Simulation summary

Sr2ZrO4 [Pbam], (101) surface by r²SCAN -> surface energy 0.91 J m-2
Pd₇Ge [Fm-3m, No. 225], (331) slab by r²SCAN -> surface energy 1.56 J m-2
MgInGaO4 [R3m], (11-23) surface by r²SCAN -> surface energy 1.58 J m-2
RbPrTe₄ [P4/nbm, No. 125], (001) slab by r²SCAN (remark: may be polar) -> surface energy 0.55 J m-2
Ca₃IrZn₂ [Pnma, No. 62], (102) slab by GGA-PBEsol -> surface energy 0.66 J m-2
CuInSnS₄ [P4₁22, No. 91], (001) slab by r²SCAN -> surface energy 0.40 J m-2
Lu₈Y₇CrO₂₄ [P-3m1, No. 164], (01-12) slab by r²SCAN -> surface energy 1.88 J m-2
Mo₃MnB₄ [Pmm2, No. 25], (001) slab by r²SCAN -> surface energy 2.75 J m-2
GdAg₃Se₃ [R-3, No. 148], (0001) slab by r²SCAN -> surface energy 0.21 J m-2
SrIr₂Ge₂ [I4/mmm, No. 139], (001) slab by GGA-PBEsol -> surface energy 1.02 J m-2
Cu₂₃Sn₆ [Fm-3m, No. 225], (100) slab by r²SCAN -> surface energy 1.16 J m-2
Ti3MoRe2 [Cmmm], (131) surface by r²SCAN -> surface energy 2.61 J m-2
TlMg16Ga7P8N32 [Cm], (20-1) surface by r²SCAN (remark: may be polar) -> surface energy 2.21 J m-2
PmAlSi [I4₁md, No. 109], (101) slab by r²SCAN -> surface energy 1.30 J m-2
tetragonal CuCr₂O₄ [I4₁/amd, No. 141], (103) slab by r2SCAN+rVV10 (remark: may be polar) -> surface energy 1.66 J m-2
Cu3TaTe2S2 [Cmm2], (310) surface by r²SCAN -> surface energy 0.56 J m-2
Ag16Cd8GeSi7S32 [Cm], (010) surface by r²SCAN (remark: perhaps lowered by a distortion) -> surface energy 0.53 J m-2
ZnSnSb2 [I-42d], (101) surface by r2SCAN+rVV10 (remark: may be polar) -> surface energy 0.72 J m-2
half-Heusler YbPtSb, (210) slab by r2SCAN+rVV10 -> surface energy 1.35 J m-2
Na₆PdSi₂ [R-3m, No. 166], (11-26) slab by r²SCAN -> surface energy 0.45 J m-2
BaSiN₂ [Cmce, No. 64], (010) slab by r²SCAN -> surface energy 0.52 J m-2
SrPd₄Si₂ [P4₂/mnm, No. 136], (221) slab by r²SCAN -> surface energy 1.16 J m-2
Pb₈Zr₄Ti₃SiO₂₄ [I4mm, No. 107], (100) slab by r²SCAN -> surface energy 0.85 J m-2
Ti₃Tc [Immm, No. 71], (013) slab by r²SCAN -> surface energy 2.27 J m-2